Simulation summary

Q: What does HSE12s give for LuAsO₄ (lutetium arsenate) in I4₁/a, #88 (on the lattice of LuVO4)?
A: The calculated Eg is 6.26 eV.

Task: estimate the HISS result for BaV₂O₆ (barium metavanadate) in Pbam, #55.
Answer: calculated Eg 4.20 eV

Task: estimate the r²SCAN+rVV10 result for rhombohedral bismuth telluride (at 6 GPa).
Answer: calculated Eg 0.36 eV
As measured, Bi2Te3 (trigonal, R-3m) at ambient pressure has a band gap of 0.13 eV.

Task: estimate the M06-SX result for YScO₄ in Cm, #8 (at 9 GPa).
Answer: calculated Eg 6.01 eV

Task: estimate the HSE06+D3 result for Ba₂SCl₂ in P3̄m1, #164.
Answer: calculated Eg 4.50 eV

Q: What does DFT-HSE06 give for GaNbO₄ (gallium niobate) in Pnc2, #30?
A: The calculated Eg is 4.71 eV.

Q: What does HSE06+D3 give for BS (boron monosulfide) in Fmm2, #42 (on the lattice of BSe)?
A: The calculated Eg is 2.56 eV.
In experiments on BS (rhombohedral (r-BS), R-3m), the optical gap is 3.1 eV (powder, absorption onset at 400 nm, p-type, UV-vis absorption).

Task: estimate the DFT-HSE06 result for wurtzite aluminum phosphide (-1.6% biaxial strain in the (0001) plane) (remark: doubtful: the k-points may have missed a band edge, or a crossing of bands).
Answer: calculated Eg 2.73 eV
When unstrained AlP (phase not stated) is measured, the band gap is 2.5 eV (rounded value).